Computed values

crystal & symmetry & functional & remark & result \\
\hline
Zn5STe4 & #82 & Stillinger-Weber (force field) & - & Voigt–Reuss–Hill shear modulus 26.72 GPa; Hill-averaged Young's modulus 71.11 GPa; C11 104.7 GPa; C12 53.96 GPa; C13 54.51 GPa; C33 94.43 GPa \\
TiAgCuAl & #216 & PET-OMat-S (machine-learned potential) & - & Voigt–Reuss–Hill shear modulus 34.97 GPa; Hill-averaged Young's modulus 95.74 GPa; C11 136.3 GPa; C12 114.1 GPa; C44 71.63 GPa; Voigt-Reuss-Hill Poisson ratio ν_VRH 0.369 \\
Y6CAs2S3 & #12 & MACE-MPA-0 (machine-learned potential) & - & Voigt–Reuss–Hill shear modulus 54.89 GPa; Hill-averaged Young's modulus 133.6 GPa; Voigt-Reuss-Hill Poisson ratio ν_VRH 0.217; longitudinal acoustic velocity (polycrystalline average) 5.508 km/s; polycrystalline shear wave velocity 3.312 km/s; Debye temperature derived from elastic moduli 389.9 K \\
Sn3SeTe2 & #164 & r2SCAN meta-GGA & - & Voigt–Reuss–Hill shear modulus 30.36 GPa; Hill-averaged Young's modulus 74.89 GPa; Voigt-Reuss-Hill Poisson ratio ν_VRH 0.233; longitudinal acoustic velocity (polycrystalline average) 3.735 km/s; polycrystalline shear wave velocity 2.203 km/s; Debye temperature derived from elastic moduli 232.5 K \\
LaAuO2 & #58 & MACE-MPA-0 (machine-learned potential) & - & Voigt–Reuss–Hill shear modulus 28.32 GPa; Hill-averaged Young's modulus 75.14 GPa; Voigt-Reuss-Hill Poisson ratio ν_VRH 0.327; longitudinal acoustic velocity (polycrystalline average) 3.544 km/s; polycrystalline shear wave velocity 1.799 km/s; Debye temperature derived from elastic moduli 231.4 K \\
CaMgAg2Au3 & #5 & DFT (PBEsol) & - & Voigt–Reuss–Hill shear modulus 27.68 GPa; Hill-averaged Young's modulus 75.71 GPa; Voigt-Reuss-Hill Poisson ratio ν_VRH 0.367; longitudinal acoustic velocity (polycrystalline average) 3.484 km/s; polycrystalline shear wave velocity 1.595 km/s; Debye temperature derived from elastic moduli 200.6 K \\
NbRuSi & #189 & PET-MAD-S 1.6 (machine-learned potential) & - & Voigt–Reuss–Hill shear modulus 86.82 GPa; Hill-averaged Young's modulus 229.1 GPa; C11 343.6 GPa; C12 119.3 GPa; C13 177.8 GPa; C33 269.1 GPa \\
RbTlSc2Se4 & P-6m2 & SevenNet-0 (machine-learned potential) & - & Voigt–Reuss–Hill shear modulus 18.10 GPa; Hill-averaged Young's modulus 47.08 GPa; C11 62.97 GPa; C12 25.95 GPa; C13 26.39 GPa; C33 70.46 GPa \\
Ca6Bi2O & #225 & PET-OMat-S (machine-learned potential) & - & Voigt–Reuss–Hill shear modulus 18.75 GPa; Hill-averaged Young's modulus 46.77 GPa; C11 47.86 GPa; C12 22.31 GPa; C44 24.25 GPa; Voigt-Reuss-Hill Poisson ratio ν_VRH 0.247 \\
MoV3S6Se2 & #12 & PET-MAD-S 1.6 (machine-learned potential) & - & Voigt–Reuss–Hill shear modulus 46.86 GPa; Hill-averaged Young's modulus 115.3 GPa; Voigt-Reuss-Hill Poisson ratio ν_VRH 0.231; longitudinal acoustic velocity (polycrystalline average) 5.382 km/s; polycrystalline shear wave velocity 3.185 km/s; Debye temperature derived from elastic moduli 401.2 K \\
Mg2NiCd & #225 & MACE-MPA-0 (machine-learned potential) & - & Voigt–Reuss–Hill shear modulus 22.35 GPa; Hill-averaged Young's modulus 60.26 GPa; C11 76.69 GPa; C12 60.97 GPa; C44 43.48 GPa; Voigt-Reuss-Hill Poisson ratio ν_VRH 0.348 \\
La2Pd6In & P-3m1 & DFT (PBEsol) & - & Voigt–Reuss–Hill shear modulus 33.35 GPa; Hill-averaged Young's modulus 90.84 GPa; C11 184.5 GPa; C12 82.53 GPa; C13 82.11 GPa; C33 135.4 GPa \\
Ba2ScTaO6 & P4/mmm & SevenNet-0 (machine-learned potential) & - & Voigt–Reuss–Hill shear modulus 87.02 GPa; Hill-averaged Young's modulus 216.2 GPa; C11 284.5 GPa; C12 86.48 GPa; C13 77.43 GPa; C33 216.6 GPa \\
Y2Pd2O5 & #84 & PET-OMat-S (machine-learned potential) & - & Voigt–Reuss–Hill shear modulus 36.22 GPa; Hill-averaged Young's modulus 99.78 GPa; C11 194.6 GPa; C12 93.89 GPa; C13 90.11 GPa; C33 305.1 GPa \\
Ca6SnSiNF & #216 & DFT (PBEsol) & - & Voigt–Reuss–Hill shear modulus 43.48 GPa; Hill-averaged Young's modulus 102.0 GPa; C11 107.9 GPa; C12 24.15 GPa; C44 44.58 GPa; Voigt-Reuss-Hill Poisson ratio ν_VRH 0.173 \\
Ga7AlSe8 & P3m1 & rVV10 & - & Voigt–Reuss–Hill shear modulus 17.35 GPa; Hill-averaged Young's modulus 43.91 GPa; C11 86.62 GPa; C12 24.03 GPa; C13 11.74 GPa \\
Ti2Al3 & #139 & EAM (force field) & doubtful: it relaxed to a cell whose proportions differ from the given one's by over 8% & Voigt–Reuss–Hill shear modulus 20.96 GPa; Hill-averaged Young's modulus 55.83 GPa; C11 116.8 GPa; C12 35.23 GPa; C13 43.36 GPa; C33 54.08 GPa \\
CrCo7 & P4/mmm & MEAM (force field) & - & Voigt–Reuss–Hill shear modulus 77.89 GPa; Hill-averaged Young's modulus 206.6 GPa; C11 318.7 GPa; C12 128.5 GPa; C13 153.4 GPa; C33 275.9 GPa \\
Fe2Ni7 & #189 & EAM (force field) & - & Voigt–Reuss–Hill shear modulus 36.21 GPa; Hill-averaged Young's modulus 102.5 GPa; C11 365.1 GPa; C12 188.3 GPa; C13 99.58 GPa; C33 333.4 GPa \\
MgNi2 & Fd-3m & MACE-MPA-0 (machine-learned potential) & - & Voigt–Reuss–Hill shear modulus 58.51 GPa; Hill-averaged Young's modulus 151.3 GPa; C11 182.2 GPa; C12 91.96 GPa; C44 69.60 GPa; Voigt-Reuss-Hill Poisson ratio ν_VRH 0.293 \\
Mg3Cd3Se2Te4 & P3m1 & MACE-MPA-0 (machine-learned potential) & - & Voigt–Reuss–Hill shear modulus 12.26 GPa; Hill-averaged Young's modulus 33.00 GPa; C11 53.62 GPa; C12 29.70 GPa; C13 23.89 GPa; C33 57.80 GPa \\
Ca4Zn2As2BiSb & #8 & PET-OMAD-S+D3(BJ) (machine-learned potential) & - & Voigt–Reuss–Hill shear modulus 27.86 GPa; Hill-averaged Young's modulus 69.92 GPa; Voigt-Reuss-Hill Poisson ratio ν_VRH 0.255; longitudinal acoustic velocity (polycrystalline average) 3.988 km/s; polycrystalline shear wave velocity 2.288 km/s; Debye temperature derived from elastic moduli 262.0 K \\
Hf2Ti2Ge3 & #12 & MACE-MPA-0 (machine-learned potential) & - & Voigt–Reuss–Hill shear modulus 57.37 GPa; Hill-averaged Young's modulus 150.7 GPa; Voigt-Reuss-Hill Poisson ratio ν_VRH 0.313; longitudinal acoustic velocity (polycrystalline average) 4.843 km/s; polycrystalline shear wave velocity 2.525 km/s; Debye temperature derived from elastic moduli 322.9 K \\
Ti6Nb3FeRu2 & #65 & PET-OMat-S (machine-learned potential) & - & Voigt–Reuss–Hill shear modulus 57.68 GPa; Hill-averaged Young's modulus 154.3 GPa; Voigt-Reuss-Hill Poisson ratio ν_VRH 0.338; longitudinal acoustic velocity (polycrystalline average) 5.727 km/s; polycrystalline shear wave velocity 2.835 km/s; Debye temperature derived from elastic moduli 376.9 K \\